Simulation summary

YRhSbO (space group P4/nmm) was studied in DFT (r2SCAN), where its formation energy per atom equals -1.97 eV/atom.
Ta3 W1 (space group P4/mmm, tetragonal) was studied in DFT (r2SCAN), where its Fermi-level density of states g(E$_{F}$) in the presence of SOC equals 1.03 per eV per atom and its atomization energy per atom with SOC equals 7.57 eV/atom.
Cu4 Ga2 Hf3 (space group P$\bar{6}$2m, hexagonal) was studied in DFT (r2SCAN) (remark: metallic, and in good metals electrons carry most of the heat), where its ratio of bulk to shear moduli (K/G) equals 2.30, its speed of longitudinal sound waves equals 4.57 km/s, its sound velocity v$_{T}$ (shear mode) equals 2.40 km/s, its average sound speed v$_{avg}$ equals 2.68 km/s, its θ$_{Debye}$ equals 320 K and its minimum lattice contribution to the thermal conductivity equals 0.84 W/m-K.
Ag1 F5 Fe1 (space group C2/c, monoclinic) was studied in r²SCAN+U, where its average Bader volume of Ag equals 17.3 Å³, its average Bader volume of Fe equals 7.1 Å³ and its average Bader volume of F equals 14.6 Å³.
Within r²SCAN+rVV10, C$_{30}$H$_{28}$N$_{6}$NiO$_{4}$S$_{2}$ (space group P$\bar{1}$, triclinic) is found to have an abs(C$_{Q}$) for S of 30.8 MHz and a highest S NQR frequency of 15.8 MHz.
Mo4 Nb3 Ti2 (space group P$\bar{3}$m1, trigonal) was studied in DFT (r2SCAN) (remark: metallic, and in good metals electrons carry most of the heat), where its Wiedemann–Franz electronic thermal conductivity at 300 K equals 24 W/m-K, its ratio of bulk to shear moduli (K/G) equals 4.34, its speed of longitudinal sound waves equals 5.44 km/s, its sound velocity v$_{T}$ (shear mode) equals 2.29 km/s, its average sound speed v$_{avg}$ equals 2.58 km/s, its θ$_{Debye}$ equals 303 K and its minimum lattice contribution to the thermal conductivity equals 0.86 W/m-K.
Within DFT (r2SCAN), Fe1 Ir2 (space group Cmcm, orthorhombic) is found to have a calculated band gap with SOC of 0.00 eV.
Within r²SCAN+rVV10, Y5Bi4Sb (space group I4/m) is found to have a shear modulus G of 37.6 GPa, a Young's modulus (Y) of 93.7 GPa, a Poisson's ratio (μ) of 0.25, a mass density of 7.55 g cm⁻³, a bulk modulus B of 61.4 GPa and a universal anisotropic index of 1.1.
Cu1 Sc1 Zn1 (space group P$\bar{6}$2m, hexagonal) was studied in DFT (r2SCAN), where its imaginary dielectric function ε$_{2}$ (interband only) at 0.5 eV equals 94, its imaginary dielectric function ε$_{2}$ (interband only) at 0.75 eV equals 43, its imaginary dielectric function ε$_{2}$ (interband only) at 1 eV equals 24, its imaginary dielectric function ε$_{2}$ (interband only) at 1.25 eV equals 18, its imaginary dielectric function ε$_{2}$ (interband only) at 1.5 eV equals 14 and its imaginary dielectric function ε$_{2}$ (interband only) at 2 eV equals 19.
Pd2 Pt1 Sr2 (space group C2/c, monoclinic) was studied in DFT (r2SCAN), where its abs(C$_{Q}$) for Pd equals 190 MHz and its highest Pd NQR frequency equals 55.0 MHz.
Within r²SCAN+rVV10, Ag2 Te3 Ti1 (space group C2/m, monoclinic) is found to have a dE_g/dP of -36.6 meV/GPa, a calculated ∂E$_{g}$/∂(ln V) of 1.51 eV, a calculated hydrostatic deformation potential of the lowest direct gap (dE/d ln V) of 0.85 eV and a bulk modulus B of 41.1 GPa.
Within DFT (r2SCAN), Be3 Cs2 Se4 (space group Ibam, orthorhombic) is found to have a hole effective mass along the a axis of 0.88 mₑ, an effective mass of holes in the b direction of 1.2 mₑ and a m$_{h}$* along c of 6.5 mₑ.
Hf5 Nb1 Ru4 (space group P4/mmm, tetragonal) was studied in DFT (r2SCAN), where its Fermi-level density of states g(E$_{F}$) in the presence of SOC equals 0.40 per eV per atom and its atomization energy per atom with SOC equals 6.77 eV/atom.
F4 H2 Hg1 (space group Fddd, orthorhombic) was studied in r²SCAN shifted to the HSE06 gap, where its static index of refraction (electronic only) equals 1.55, its high-frequency dielectric constant equals 2.41, its index of refraction at 589 nm equals 1.57, its long-wavelength birefringence equals 0.062, its 589 nm birefringence equals 0.064 and its V$_{d}$ equals 54.
Within r²SCAN+rVV10, Cu2 La1 O4 S2 Sb2 (space group I4/mmm, tetragonal) is found to have an unscreened Drude plasma frequency ħω_p of 1.78 eV, a minimum Drude plasma frequency over polarization directions of 0.47 eV, a lowest-energy plasmon of 0.95 eV, a width of the transparency window above the plasmon of 0.17 eV, a fraction of incident sunlight absorbed by an opaque specimen of 74 % and a fraction of daylight transmitted by a 10-nm-thick film of 62 %.
Within r²SCAN+rVV10, Ag3 Bi8 S13 (space group C2/m, monoclinic) is found to have a plasma frequency ω$_{p}$ of 1.64 eV, a r.m.s. Fermi speed of 4.04 ×10⁵ m/s, an interconnect figure of merit ρλ of 85.0 ×10⁻¹⁶ Ω m², a plasma frequency along the direction where it is lowest of 0.37 eV, an ω$_{p}$,max of 2.64 eV and a ρ × λ (best axis) of 37.3 ×10⁻¹⁶ Ω m².